Simulation summary

the gas-phase reaction HF + Si(NH2)3 → H + SiF(NH2)3 (second reactant: a molecular model of a K centre, which is a threefold Si with an unpaired electron; surface modeled: silicon nitride) was studied in r²SCAN-D4//ωB97X-D3(BJ) (remark: not checked against measurements), where its H(products) − H(reactants) at 298 K equals -115.3 kJ/mol.
the decomposition of surface-bound Al(CH3)3F to surface-bound Al(CH3)3 and fluorine adatom on Ru(0001) was studied in r²SCAN+rVV10//rev-vdW-DF2 (remark: the same calculation in rev-vdW-DF2 missed its lab check; a bond is so stretched that an adsorbate may be little more than its pieces; a pose with a barely broken bond is lower; only an estimate, as no saddle converged; the top lies below the separated reactants or products), where its activation barrier relative to the adsorbed reactant equals 1.26 eV.
Within transition-state theory on HSE06-D3(BJ)//r²SCAN+rVV10, the reaction O-H* + HfCp(NMe2)3 → O-Hf(C5H5)(NMe2)2* + HNMe2 (HfCp(NMe2)3 = (cyclopentadienyl)tris(dimethylamido)hafnium) at a full inhibitor layer of hexafluoroacetylacetone (enol) (bound by Hhfac + OH* → C5HO2F6* + H2O; 2.5 per nm²), less one molecule per cell, on amorphous HfO2 with 6.7 OH per nm² (1.19 nm² cell, gas at 10 Pa) (remark: not checked against measurements; from a constrained structure, not a true saddle; one patch of a glass that a learned potential made; the reference layer relaxed to a lower form; with estimated vibrations) is found to have an Arrhenius activation energy referenced to the adsorbed state at 250 °C of 1.08 eV, a log10(k/s⁻¹) from the adsorbed state at 250 °C of -2.3, a log10 k_r (reverse reaction, k_r in s⁻¹) at 250 °C of 5.0 and a log10 of the reaction probability per surface collision at 250 °C of -12.8.
Within rev-vdW-DF2, Rh(acac) adsorbed on Rh(111) (acac: acetylacetonate) (remark: this method missed its lab check) is found to have a reaction energy to form it from solid rhodium and gaseous CH4, H2O and H2 of 5.53 eV.
Within LAK on r²SCAN geometries, an O atom (neighbours Zn at 2.04 Å (which has 5 O), Zn at 2.05 Å (5 O), In at 2.12 Å (3 O), In at 2.20 Å (6 O); 2.85 Å from the defect) at an O vacancy holding one H (charge 0; as H on metal; the missing O was bonded to 3 In; nearest metals In at 2.0 Å, In at 2.2 Å, In at 2.4 Å, Zn at 3.4 Å and Zn at 3.5 Å) in amorphous multicomponent oxide with In, Ga and Zn cations in a mole ratio of 3:1:2 (remark: not checked against measurements; a learned potential made the glass; it may ionize in a larger cell; this form is never the stable one in HSE06) is found to have an oxygen-17 isotropic hyperfine coupling (HFC) of -44.7 MHz, a smallest-magnitude principal value of the ¹⁷O hyperfine tensor of -36.3 MHz, a ¹⁷O HFC tensor principal value of intermediate magnitude of -36.6 MHz and an oxygen-17 principal hyperfine parameter A of largest magnitude of -61.3 MHz.
Within CCSD(T)//ωB97X-D3(BJ), the gas-phase DEA reaction HfHF3 + e⁻ → HfHF2 + F⁻ (remark: not checked against measurements) is found to have a minimum energy thermochemically required for the reaction at 0 K of 3.81 eV.
Within r²SCAN+rVV10, polar orthorhombic (Pca21) HfO2 with Mn on 9.38% of the cation sites and compensating vacancies on 4.69% of the O sites (stress-free, one quasi-random Hf29Mn3O61 cell, uniform polarization reversal through the tetragonal structure) (remark: not checked against measurements; the polar phase is strongly distorted; the tetragonal structure is distorted; the reversed state isn't stable) is found to have an E_b to reach the tetragonal phase of 11.6 meV per formula unit.
Within r²SCAN+rVV10, anatase-phase TiO2(101) slab, bare at the start, after O → 2 Cl replacement at 0.9 O sites per nm² (periodic surface cell, 1.16 nm² in area) is found to have a q_Ti from Bader analysis before modification, averaged over surface Ti that will bond to 1 added Cl of 2.31 e, a Q_Bader (mean, after modification) of surface Ti bonded to 1 added Cl of 2.30 e, a ⟨d(Ti–O)⟩ of the intact back bonds before modification for surface Ti bonded to 1 of the added Cl atoms of 1.950 angstrom and a mean interatomic distance along intact Ti–O back bonds in the modified surface, for surface Ti binding 1 added Cl of 1.945 angstrom.
Within r²SCAN-D4//PBE0-D3(BJ), the gas-phase reaction PdCl2(cod) → PdCl2 + cod (cod: 1,5-cyclooctadiene) (remark: not checked against measurements; spin-orbit coupling is treated only roughly; the program warned about an electronic state) is found to have a DH_298 (bond dissociation enthalpy) of 283.6 kJ/mol.
P42/nmc-phase Hf0.5Zr0.5O2 (tetragonal) (coherent with the (001) plane of the polar phase at 0% biaxial strain, in its own most stable orientation, one SQS supercell (Hf16Zr16O64)) was studied in HSE06 on r²SCAN+rVV10 geometries (remark: the same calculation in r2SCAN+rVV10 missed its lab check), where its energy relative to the polar orthorhombic Pca2_1 film equals 58.5 meV per formula unit.
Within r²SCAN-D4//ωB97X-D3(BJ), the gas-phase electron-impact dissociative ionization CO(OH)2 + e⁻ → HOCO2⁺ (rearranged) + H + 2e⁻ (parent molecule: carbonic acid) (remark: a structure keeps a stray imaginary mode) is found to have a minimum energy thermochemically required for the reaction at 0 K of 15.99 eV.
Within ωB97X-D3(BJ), gaseous GaMe2(acac)⁺ (doublet, cation of: (acetylacetonato)dimethylgallium) is found to have a Hirshfeld charge q(Ga) of 0.61 e, a least positive Hirshfeld charge on one methyl ligand of 0.01 e, a most positive Hirshfeld charge of an individual coordinated methyl group of 0.23 e, a Hirshfeld partial charge on the acetylacetonate (acac) group of 0.15 e, a Hirshfeld spin density on Ga of 0.12 and a minimum Hirshfeld spin population on a single methyl ligand of 0.10.